Calculated properties

| Compound | Space group | System | Theory | Remark | Result |
|---|---|---|---|---|---|
| Gd-substituted Pbca Hf0.5Zr0.5O2 (antipolar orthorhombic), Gd/(all cations) = 12.5%, compensating O vacancy site fraction = 3.12% | - | in-plane lattice fixed to the polar phase's (001) plane at 0% biaxial strain, most stable orientation of this phase, one Hf14Zr14Gd4O62 special quasirandom structure | LDA | not checked against measurements; 4f levels left out | theoretical band gap Eg (counting any defect levels) 3.71 eV |
| gaseous FeF2(CO)2 | - | name: dicarbonyldifluoroiron | G0W0@ωB97X-D3(BJ)//ωB97X-D3(BJ) | not checked against measurements | binding energy of the occupied level numbered 19 from the HOMO, degenerate sets counted once 34.2 eV; binding energy of the occupied level numbered 20 from the HOMO, degenerate sets counted once 37.2 eV |
| the first transition state in the aqueous cleavage of the Ge-Ge bond of Ge(GeH3)(OH)2-GeH3 (a cluster model of germanium) by OH⁻ | - | 2 further explicit waters, etchant at 1 mol/L, associative path; at this point: Ge-O forms | B3LYP-D4/C-PCM | - | Ge–Ge distance to the leaving group 2.447 angstrom; magnitude of the imaginary vibrational frequency 74 1/cm; bond-forming Ge–O distance 2.752 angstrom; angle between the incoming and leaving groups at the reaction center 82 deg |
| hydrogenated amorphous silicon carbonitride (SiCN:H) with 21% H (modelled as Si46N32C26H28) | - | reaction Si-H + HBr → Si-Br + H2 of one molecule with one Si-H bond, lowest found in a search over such bonds | rev-vdW-DF2 on r²SCAN+rVV10 geometries | the same calculation in r2SCAN+rVV10 missed its lab check on reaction energies; the glass is a bond-switching model; this glass's gap and easiest reactions may be those of defects | reaction energy (relative to the gas-phase molecule and pristine glass, by-product in the gas phase, negative if exothermic) -1.14 eV |
| one In adatom on TiN(111) fully covered with NH at the bulk-continuation N sites | - | unreacted adsorbed state | RPBE | the same calculation in r2SCAN+rVV10 missed its lab check; an idealized termination | atomic binding energy to the surface, referenced to the atom in vacuum (positive if bound) 1.17 eV |
| ligand redistribution BBr3(g) + SiH2I2(g) → BBr2I(g) + SiH2BrI(g) | - | - | ωB97X-D3(BJ) | - | ΔSr(T = 298 K, P = 1 bar) 15.6 J/(mol K); ZPE contribution to the enthalpy of reaction 0.0 kJ mol⁻¹ |
| amorphous InZnO_x (In/Zn = 1/2) | - | In atom (bonded to 6 O; 2.62 Å from the defect) at two interstitial H from a split H2 (charge 0; as one H on metal and a hydroxyl; the metals nearest to either H are Zn at 1.6 Å, Zn at 2.4 Å, Zn at 2.4 Å, Zn at 2.5 Å and In at 2.6 Å) | HSE06 on r²SCAN geometries | such values missed their lab check, which had only other elements; a learned potential made the glass; the sign means little, as η is near 1 | quadrupole coupling constant C_Q of ¹¹⁵In 123 MHz |
| additional tin atom in the amorphous W36Si14N50 matrix | - | relaxed from the largest voids, site-averaged | r²SCAN | this method missed its lab check; a learned potential made the glass; other atoms move most in some hops; some hops don't start from their lowest state; single hops understate the barrier to diffusion | min Em (single hop) 2.36 eV |
| Ni2Si | Pnma | dissolved Be, rich limits set by the pure elements or spontaneous vacancies, ignoring other compounds | PBEsol on r²SCAN geometries | the same calculation in r2SCAN missed its lab check | Q (V_Ni mechanism, equilibrium, Ni-rich, from the most stable site) 4.55 eV; equilibrium activation energy for diffusion by the Ni vacancy mechanism, relative to its most stable site (Si-rich limit) 1.51 eV |
| a free-standing (010) film of 5 cation layers cut from antipolar orthorhombic (Pbca) ZrO2 | - | indexed on a 10.1 × 5.3 × 5.1 Å cell, bare | r²SCAN+rVV10 | not checked against measurements; it may have no barrier to the lower form; only metastable | E_surf (mean of both faces) 1.98 J m-2; energy with respect to the bulk monoclinic (P21/c) phase 652.9 meV per cation; E − E_min (E_min: lowest energy found for this film) 56 meV per cation; magnitude of the vacuum-level offset between the two faces 0.00 eV |
| ordered AlSb0.5As0.5 | P-4m2 | vanadium on the Al site, alloy with ordered site occupancies | HSE06 | - | d_min(V–As), q = 0 2.51 angstrom; Δr(V) from the lattice site, q = 0 0.10 angstrom; d_min(V–As), q = -1 2.54 angstrom; Δr(V) from the lattice site, q = -1 0.27 angstrom |
| W diffusion along the Σ5 (001) twist grain boundary in fcc Rh | - | - | PBEsol | the same calculation in r2SCAN missed its lab check | W–V pair migration energy along [310] (Rh sites) 1.01 eV; W–V pair migration energy along [-130] (Rh sites) 0.98 eV; W interstitial(cy) migration barrier along [310] 1.11 eV; W interstitial(cy) migration barrier along [-130] 1.13 eV |